Simulation summary

Task: estimate the r2SCAN+rVV10 result for the etch step (*O)3SiF + CHF3(g) → (*O)2SiF2 + *OCHF2 (CHF3 breaking the Si-O back bond) on α-cristobalite SiO2(101) surface with a coverage of 4.9 F/nm² (1.63 nm² supercell) (remark: this method missed its lab check on barriers).
Answer: activation barrier (from the adsorbed state) 2.80 eV, transition-state energy (relative to the separated reactants) 2.53 eV, reverse barrier 2.18 eV and overall barrier (largest rise from any state to a later one) 2.80 eV

Task: estimate the r2SCAN+rVV10 result for the etch step Cl2(g) → Cl (held as an anion, near the surface but with no covalent bond to it) + Cl (on a further Si and a further Si), with the surface's Si-Si parted (the first reaction of Cl2 near the Si-Si back bond of (*Si)SiCl3; once the site has reacted with 2 Cl2) on Si(100)-(2×1), with one Cl on each dimer atom (1.18 nm² cell) (remark: this method missed its lab check on barriers; a higher saddle may lie on the way; another bond may react more easily; includes the strain of a crowded layer).
Answer: activation barrier (from the adsorbed state) 0.89 eV, transition-state energy (relative to the separated reactants) 0.69 eV, reverse barrier 0.33 eV and overall barrier (largest rise from any state to a later one) 0.89 eV